DFT results

DFT (LDA) run on tetragonal In2AsSb in P4/nmm finished: mean density of states in a window of roughly ±0.2 eV centred on EF = 0.390 states/eV per atom
DFT-r2SCAN run on tetragonal LaTiPt2Zn in I-4m2, (100) plane strained biaxially by +2.25%, remaining dimensions unchanged finished: mean density of states in a window of roughly ±0.2 eV centred on EF = 1.042 states/eV per atom, elastic strain energy = 15.22 meV atom⁻¹, average in-plane stress (σxx + σyy)/2 (tensile > 0) = 5.210 GPa
DFT-PBEsol run on cubic MgRhCuGa in F-43m, fixed MgRhPdGa cell finished: mean density of states in a window of roughly ±0.2 eV centred on EF = 0.450 states/eV per atom, avg. Fermi velocity vF = 7.150 10⁵ m/s, unscreened plasma energy averaged over polarisation directions = 6.965 eV, directionally averaged resistivity–mean free path product = 8.120 10⁻¹⁶ Ω m²
WC run on tetragonal BaPdGaSi2 in I4mm finished: mean density of states in a window of roughly ±0.2 eV centred on EF = 0.320 states/eV per atom
DFT-PBEsol run on tetragonal Y2S in P4/nmm, fixed Sc2S cell finished: mean density of states in a window of roughly ±0.2 eV centred on EF = 0.825 states/eV per atom, unscreened plasma energy averaged over polarisation directions = 3.555 eV, ħω_p,ab = 3.825 eV, c-axis Drude plasma frequency = 2.941 eV, directionally averaged resistivity–mean free path product = 14.09 10⁻¹⁶ Ω m², product of resistivity and electron mean free path in the ab plane = 12.95 10⁻¹⁶ Ω m²
WC run on tetragonal Nb3TaMo4 in P4/mmm finished: mean density of states in a window of roughly ±0.2 eV centred on EF = 0.578 states/eV per atom
GAM run on shandite-type Ni3In2Se2, under 8 GPa pressure finished: mean density of states in a window of roughly ±0.2 eV centred on EF = 0.488 states/eV per atom
DFT-HSE06 run on trigonal SrLaAg2As2 in P-3m1 finished: mean density of states in a window of roughly ±0.2 eV centred on EF = 0.316 states/eV per atom, G_VRH = 33.59 GPa, E_Hill = 85.36 GPa, c11 = 129.7 GPa, c12 = 46.14 GPa, c13 = 39.99 GPa
WC run on rhombohedral Ta2BeNb3 in R-3m finished: mean density of states in a window of roughly ±0.2 eV centred on EF = 0.933 states/eV per atom
BEEF-vdW run on cubic RbTcF6 in Fm-3m (remark: doubtful: the average over energy may be far from the value at the Fermi level itself, and can even change the other way) finished: mean density of states in a window of roughly ±0.2 eV centred on EF = 2.074 states/eV per atom
v2-sregTM run on monoclinic PbSi3C6 in Cm, under 10 GPa pressure finished: mean density of states in a window of roughly ±0.2 eV centred on EF = 0.164 states/eV per atom
optB88-vdW run on tetragonal Zn2LaInSi in I4mm finished: mean density of states in a window of roughly ±0.2 eV centred on EF = 0.360 states/eV per atom
MS-PBEl run on trigonal SnVS3Se in P3m1, fixed SnTaS3Se cell finished: mean density of states in a window of roughly ±0.2 eV centred on EF = 0.448 states/eV per atom, spin polarization around the Fermi energy = 79.61 %, highest spin magnetic moment among all atomic sites = 1.349 Bohr magnetons
DFT-PBEsol run on Ti2Ni3Al in P4/mmm, on the lattice of Ti2Ru3Al finished: mean density of states in a window of roughly ±0.2 eV centred on EF = 1.136 states/eV per atom
SG4 run on trigonal Ge3Si2C in P3m1, (10-10) plane strained biaxially by +1%, remaining dimensions unchanged finished: mean density of states in a window of roughly ±0.2 eV centred on EF = 0.108 states/eV per atom, elastic strain energy = 2.476 meV atom⁻¹, average in-plane stress (σxx + σyy)/2 (tensile > 0) = 2.265 GPa
DFT-PBEsol run on cubic CuGaGe in F-43m finished: mean density of states in a window of roughly ±0.2 eV centred on EF = 0.332 states/eV per atom, avg. Fermi velocity vF = 11.08 10⁵ m/s, G_VRH = 25.44 GPa, E_Hill = 69.97 GPa, c11 = 119.0 GPa, c12 = 80.65 GPa
r2SCAN+SOC run on tetragonal LaRh2Cu4 in I4/mmm finished: mean density of states in a window of roughly ±0.2 eV centred on EF = 0.852 states/eV per atom
vdW-DF-cx run on orthorhombic CsVTe3 in C2221 finished: mean density of states in a window of roughly ±0.2 eV centred on EF = 0.273 states/eV per atom
DFT-PBEsol run on rhombohedral Ta4Mo3 in R-3m finished: mean density of states in a window of roughly ±0.2 eV centred on EF = 0.700 states/eV per atom, G_VRH = 84.85 GPa, E_Hill = 227.7 GPa, c11 = 340.4 GPa, c12 = 192.0 GPa, c13 = 186.9 GPa
DFT-PBEsol run on HfFe5 in F-43m, +1.2% uniaxial strain along [110] finished: mean density of states in a window of roughly ±0.2 eV centred on EF = 0.854 states/eV per atom, spin polarization around the Fermi energy = -21.56 %, highest spin magnetic moment among all atomic sites = 2.832 Bohr magnetons, elastic strain energy = 1.254 meV atom⁻¹, uniaxial stress (+ tensile, − compressive) = 2.749 GPa
DFT-HSE06 run on tetragonal BaCoCuP2 in I-4m2 finished: mean density of states in a window of roughly ±0.2 eV centred on EF = 0.460 states/eV per atom, G_VRH = 38.16 GPa, E_Hill = 97.63 GPa, c11 = 151.8 GPa, c12 = 28.58 GPa, c13 = 51.26 GPa
DFT-r2SCAN run on TiGa in P4/mmm (remark: doubtful) finished: mean density of states in a window of roughly ±0.2 eV centred on EF = 0.752 states/eV per atom
DFT-r2SCAN run on orthorhombic Zr2NbIr2 in Immm (remark: doubtful: the average over energy may be far from the value at the Fermi level itself, and can even change the other way) finished: mean density of states in a window of roughly ±0.2 eV centred on EF = 0.838 states/eV per atom
r2SCAN+rVV10 run on tetragonal NiAg2Si in I4/mmm finished: mean density of states in a window of roughly ±0.2 eV centred on EF = 0.399 states/eV per atom, avg. Fermi velocity vF = 7.177 10⁵ m/s
GAM run on orthorhombic NiAl in Imma (remark: doubtful: it relaxed to a cell whose proportions differ from the given one's by over 8%) finished: mean density of states in a window of roughly ±0.2 eV centred on EF = 0.252 states/eV per atom, avg. Fermi velocity vF = 6.502 10⁵ m/s
optB88-vdW run on hexagonal VPtGa in P63/mmc (remark: not the ground state; doubtful) finished: mean density of states in a window of roughly ±0.2 eV centred on EF = 1.152 states/eV per atom
DFT (LDA) run on tetragonal W2IrCu in I4/mmm finished: mean density of states in a window of roughly ±0.2 eV centred on EF = 1.058 states/eV per atom, avg. Fermi velocity vF = 3.320 10⁵ m/s
DFT-r2SCAN run on trigonal Hf2Ti2CN3 in P-3m1 finished: mean density of states in a window of roughly ±0.2 eV centred on EF = 0.291 states/eV per atom
DFT-HSE06 run on hexagonal Ni2Co3Pd in P-6m2, (11-20)-plane biaxial strain: -1% (remark: doubtful: the run may have ended in a false, metastable or unconverged electronic or spin state) finished: mean density of states in a window of roughly ±0.2 eV centred on EF = 0.258 states/eV per atom, spin polarization around the Fermi energy = -12.33 %, highest spin magnetic moment among all atomic sites = 2.332 Bohr magnetons, elastic strain energy = -140.2 meV atom⁻¹, average in-plane stress (σxx + σyy)/2 (tensile > 0) = -5.136 GPa
DFT (LDA) run on cubic TiOs2Pb in Fm-3m finished: mean density of states in a window of roughly ±0.2 eV centred on EF = 0.184 states/eV per atom, avg. Fermi velocity vF = 2.349 10⁵ m/s
HISS run on tetragonal Y5Te in P4/mmm finished: mean density of states in a window of roughly ±0.2 eV centred on EF = 1.324 states/eV per atom
DFT (LDA) run on orthorhombic Ta2Nb2CN3 in Pmm2 finished: mean density of states in a window of roughly ±0.2 eV centred on EF = 0.415 states/eV per atom